Calculated properties

| Formula | Symmetry | Case | Functional | Remark | Result |
|---|---|---|---|---|---|
| V₂P | Pnma, No. 62 | - | AM05 | doubtful: it includes the strain energy of another functional's geometry | enthalpy of formation -0.89 eV atom⁻¹ |
| Ag₅Se₂Cl | C2/m, No. 12 | - | mTASK | - | CBM effective mass 0.27 m_0 |
| Hf₂Zr₂S₇Se | P3m1, No. 156 | - | rev-vdW-DF2 | - | calculated direct band gap 0.976 eV |
| GeSi11 | P31m | - | MN12-SX | - | calculated energy band gap 0.86 eV |
| Pt₂PdFe₃ | P3m1, No. 156 | - | r2SCAN | - | calculated density 13.19 g/cm^3; a-axis length 2.741 Å; average nearest-neighbor distance at the 12-coordinate Fe site 2.667 Å |
| SrCaFeGeO₆ | F4̄3m, No. 216 | - | HSE06 | - | calculated energy band gap 0.00 eV |
| GdCoC2 | Cc | - | PBEsol | - | net magnetization 1.75 μB per atom |
| Nb₂MoAl | Fm3̄m, No. 225 | - | HSE06 | - | enthalpy of formation -0.15 eV atom⁻¹ |
| TaMo₃Se₆Te₂ | Cm, No. 8 | +2% uniaxial strain along [100] | r2SCAN+D3(BJ) | - | a-axis length 27.65 Å; length of lattice vector b 3.392 Å; lattice parameter c 5.880 Å; calculated density 7.392 g/cm^3; average nearest-neighbor distance ⟨dNN⟩ 2.572 Å; shortest center-to-vertex distance in the Mo coordination polyhedron 2.531 Å |
| TiBr2I2 | Cmmm | +3.6% shear strain between [001] and [100] | vdW-DF3-opt1 | - | calculated direct band gap 0.273 eV |
| RhCu₆ | R3̄m, No. 166 | - | MACE-MPA-0 (machine-learned potential) | - | lowest zone-centre optic mode frequency (negative when imaginary) 88.87 cm^-1 |
| Fe2Pt5Ni3 | C2/m | - | EAM (force field) | - | lowest zone-centre optic mode frequency (negative when imaginary) 57.24 cm^-1 |
| HfAu₄Cd | C2/m, No. 12 | - | PBEsol | - | lowest zone-centre optic mode frequency (negative when imaginary) 68.34 cm^-1 |
| BaInSn₄ | Immm, No. 71 | - | r2SCAN | - | calculated energy band gap 0.00 eV |
| MnCo4In3 | R-3m | - | HSE06 | - | electronic density of states near the Fermi level (within about 0.2 eV) 0.518 states/eV per atom; near-EF spin polarization -52.68 %; largest local magnetic moment (spin contribution) 3.883 Bohr magnetons |
| Ru₈Si | I4/mmm, No. 139 | -2.4% uniaxial strain along [110] | r2SCAN | - | cell volume per atom 13.4 Å³ per atom |
| Ge₃SnSeTe₃ | R3m, No. 160 | - | r2SCAN | - | hole effective mass mh* harmonically averaged over directions 0.193 m_0 |
| ScMn₂P₂ | I4/mmm, No. 139 | - | optPBE-vdW | - | enthalpy of formation -0.86 eV atom⁻¹ |
| GeBr4 | I-42m | - | HSE06+D3 | - | a-axis length 5.987 Å; lattice parameter c 10.88 Å; calculated density 3.340 g/cm^3; average nearest-neighbor distance ⟨dNN⟩ 2.277 Å; shortest center-to-vertex distance in the Br coordination polyhedron 2.277 Å; longest Br–neighbour distance in the first coordination sphere 2.277 Å |
| Hf₃C₂ | P4/mbm, No. 127 | on the lattice of Hf3B2 | LAK | - | electronic density of states near the Fermi level (within about 0.2 eV) 0.636 states/eV per atom |
| YSe₅ | Cmcm, No. 63 | - | r2SCAN+D3(BJ) | - | calculated density 4.887 g/cm^3; average nearest-neighbor distance ⟨dNN⟩ 2.621 Å; a-axis length 3.939 Å; length of lattice vector b 15.10 Å; lattice parameter c 11.06 Å; average nearest-neighbor distance at the 8-coordinate Y site 2.902 Å |
| Cs₂WI₆ | Fm3̄m, No. 225 | - | PET-OMat-S (machine-learned potential) | - | enthalpy of formation -0.88 eV atom⁻¹ |
| AgCuF₆ | R3̄, No. 148 | - | SevenNet-l3i5 (machine-learned potential) | - | arithmetic mean of the Voigt and Reuss shear moduli 17.63 GPa; Hill Young's modulus EH 42.86 GPa; elastic modulus C11 47.73 GPa; elastic modulus C12 2.65 GPa; elastic modulus C13 20.21 GPa; elastic modulus C33 50.20 GPa |
| IrPt₂Al₄ | C2/m, No. 12 | - | PBEsol | - | a-axis length 13.34 Å; length of lattice vector b 2.915 Å; lattice parameter c 6.288 Å; calculated density 10.62 g/cm^3; average nearest-neighbor distance ⟨dNN⟩ 2.495 Å; conventional unit-cell parameter β 118.0 ° |